Calculated properties

When ordered SrZr$_{0.5}$Ti$_{0.5}$O$_3$ in P4/mmm, tetragonal (under 5 GPa pressure) is calculated with GGA-PBE, the dilatation ΔV/V is -2.888 %.

When Ge7Si3 in R3m (at 0.5 GPa) is calculated with GGA-PBE, the dilatation ΔV/V is -0.721 %.

When KScTi$_2$O$_6$ in I$\bar{4}$2m, tetragonal (under 3 GPa pressure) is calculated with GGA-PBEsol, the dilatation ΔV/V is -1.514 %.

When WReO6 in P4/mmm (at 7.5 GPa) is calculated with GGA-PBE, the dilatation ΔV/V is -2.929 %.

We ran GGA-PBE on Lu$_2$Ge$_2$O$_5$ in P$\bar{3}$m1, trigonal (under 8 GPa pressure) and found that its dilatation ΔV/V is -13.54 %.

When BeSc$_2$P$_2$S in P$\bar{6}$m2, hexagonal (under 1.5 GPa pressure) is calculated with r²SCAN, the dilatation ΔV/V is -2.096 %.

We ran GGA-PBEsol on CrFe$_4$B$_2$Si in I4/mcm, tetragonal (under 5 GPa pressure) and found that its dilatation ΔV/V is -2.139 %.

When Pt$_2$Ge in P6$_3$/mmc, hexagonal (under 10 GPa pressure) is calculated with GGA-PBEsol, the dilatation ΔV/V is -5.163 %.

When GdMn$_2$Sb$_2$ in P$\bar{3}$m1, trigonal (under 6 GPa pressure) is calculated with GGA-PBE, the dilatation ΔV/V is -13.17 %.

We ran GGA-PBE on Bi$_2$ScAlO$_6$ in P4/mmm, tetragonal (under 4 GPa pressure) and found that its dilatation ΔV/V is -2.295 %.

When Y$_2$Ti$_2$O$_5$S$_2$ in I4/mmm, tetragonal (under 4 GPa pressure) is calculated with GGA-PBEsol, the dilatation ΔV/V is -2.529 %.

We ran GGA-PBEsol on rutile GeO$_2$ (under 12 GPa pressure) and found that its dilatation ΔV/V is -4.590 %.

We ran rev-vdW-DF2 on Si$_8$C$_7$Ge in P3m1, trigonal (under 4 GPa pressure) and found that its dilatation ΔV/V is -3.372 %.

When Ge$_3$Sn$_2$C$_3$ in P3m1, trigonal (under 6 GPa pressure) is calculated with rev-vdW-DF2, the dilatation ΔV/V is -7.015 %.

We ran GGA-PBEsol on WSiC$_2$ in P3m1, trigonal (under 8 GPa pressure) and found that its dilatation ΔV/V is -3.090 %.

We ran GGA-PBE on t-ZrO$_2$ (under 4 GPa pressure) and found that its dilatation ΔV/V is -2.328 %.

We ran PBE+D3(BJ) on ordered W$_{0.5}$Mo$_{0.5}$S$_2$ in P$\bar{6}$m2, hexagonal (under 1 GPa pressure) and found that its dilatation ΔV/V is -1.784 %.

When CdI2-type MnI$_2$ (under 8 GPa pressure) is calculated with rev-vdW-DF2 (remark: not the ground state), the dilatation ΔV/V is -18.95 %.

When BaSc2SnO6 in R32 (at 8 GPa) is calculated with GGA-PBEsol, the dilatation ΔV/V is -5.588 %.

We ran GGA-PBE on TaVCSi in R3m, rhombohedral (under 5 GPa pressure) and found that its dilatation ΔV/V is -2.496 %.

We ran GGA-PBEsol on TaNiAl$_2$ in I4/mmm, tetragonal (under 1.5 GPa pressure) and found that its dilatation ΔV/V is -0.937 %.

When InGa4P5 in R3m (at 0.5 GPa) is calculated with GGA-PBEsol, the dilatation ΔV/V is -0.611 %.

When IrCo$_3$GeSi$_3$ in R3, rhombohedral (under 2.5 GPa pressure) is calculated with GGA-PBE, the dilatation ΔV/V is -1.144 %.

When PbSiP$_2$ in P3m1, trigonal (under 4 GPa pressure) is calculated with PBE+D3(BJ), the dilatation ΔV/V is -9.460 %.

We ran GGA-PBEsol on LaZn$_2$ in P6/mmm, hexagonal (under 4 GPa pressure) and found that its dilatation ΔV/V is -6.053 %.

When SnGe2Te3 in P4/mmm (at 8 GPa) is calculated with r²SCAN, the dilatation ΔV/V is -12.00 %.

When Hg$_4$Sb in R$\bar{3}$m, rhombohedral (under 1.5 GPa pressure) is calculated with GGA-PBEsol, the dilatation ΔV/V is -2.882 %.

We ran PBE+D3(BJ) on VMoSe3S in P3m1 (at 2 GPa) and found that its dilatation ΔV/V is -3.664 %.

When Ti$_3$Co$_3$GeSi$_2$ in P$\bar{6}$2m, hexagonal (under 12 GPa pressure) is calculated with GGA-PBEsol, the dilatation ΔV/V is -5.309 %.

We ran GGA-PBE on Cs$_2$AgSbI$_6$ in P4/mmm, tetragonal (under 6 GPa pressure) and found that its dilatation ΔV/V is -19.64 %.

When TiCrP in P-62m (at 10 GPa) is calculated with r²SCAN, the dilatation ΔV/V is -4.123 %.

When GeBi$_3$SbTe$_7$ in P3m1, trigonal (under 1 GPa pressure) is calculated with rev-vdW-DF2, the dilatation ΔV/V is -2.678 %.